DFT results

1. Ta4SiC2 [Cmcm], element: Ta: r2SCAN, harmonic one-dimensional root-mean-square displacement of tantalum at 298 K from r2SCAN 0.055 Å
2. L12 Zr3In: revTPSS mass per unit volume 7.45 g cm⁻³, DOS at EF 0.68 per eV per atom